Calculated properties

decomposition of adsorbed Ru(acac)3 to adsorbed Ru(acac)2 and adsorbed acetylacetonate on the ruthenium (0001) surface precovered with 12.6 silicon atoms per square nanometer, 1.59 nm² cell, acac: acetylacetonate by optB88-vdW//rev-vdW-DF2 (remark: the same calculation in rev-vdW-DF2 missed its lab check on clean surfaces' barriers; the layer has a lower arrangement that the search missed; the search may have missed a lower arrangement of the layer; the path may rise further; only an estimate, as no saddle converged) → apparent activation barrier, referenced to the gas-phase reactant -0.57 eV
N2H4(ads) → NH2NH(ads) + H(ads) on Ir(211) at a F precoverage of 12.8 nm⁻², 1.09 nm² cell by r2SCAN+rVV10//rev-vdW-DF2 (remark: the same calculation in rev-vdW-DF2 missed its lab check on clean surfaces' barriers; any barrier to entering the layer is left out) → apparent activation barrier, referenced to the gas-phase reactant -1.86 eV
reaction Rh(MeCp)(chd)* → Rh(cyclo[CH2CHCHCHCHCH])(MeCp)* + H* on Rh(111) precovered with 10.2 H per nm², 1.57 nm² cell, chd: 1,3-cyclohexadiene by r2SCAN+rVV10//rev-vdW-DF2 (remark: the same calculation in rev-vdW-DF2 missed its lab check on clean surfaces' barriers; any barrier to entering the layer is left out; the slab's lower magnetic state isn't used) → apparent activation barrier, referenced to the gas-phase reactant -0.82 eV
MoOF4(ads) → MoOF3(ads) + F(ads) on Mo(110) at an O precoverage of 10.7 nm⁻², 1.12 nm² cell by optB88-vdW//rev-vdW-DF2 (remark: the same calculation in rev-vdW-DF2 missed its lab check on clean surfaces' barriers; the layer has a lower arrangement that the search missed; the layer rearranges into a higher form than its reference, and a lower one may exist) → apparent activation barrier, referenced to the gas-phase reactant -1.30 eV, transition-state energy relative to that on the clean surface, both referenced to the gas phase 2.23 eV